Simulation summary

When SnHfSi2O8 [P2/m] is calculated with r²SCAN, the electron effective mass m* is 0.58 m_e. When LaAlTe2 [Pm, No. 6] (-2.4% [001] uniaxial strain) is calculated with LDA (remark: without LO-TO splitting), the top zone-centre optical mode is 293 cm^-1.